Simulation summary

Formula, Space group, Case, Functional, Remark, ²⁹Si a_iso [MHz], Axial component b of the ²⁹Si hyperfine tensor (A∥ = a + 2b) [MHz]
diamond cubic Si, Fd-3m, "vacancy of Si next to a vacancy of Si, charge -1, spin 1/2, about Cs symmetry, nucleus: Si with 3 Si at 2.37 to 2.44 Å, 4.36 Å from the atom with the most spin, mean of 2 alike", r2SCAN on HSE06 geometries, the ground state is unsure; may not be the lowest state of this charge; may be spin-contaminated; not the lowest state that a search found; the isotropic part lacks core polarization, -136, -6.07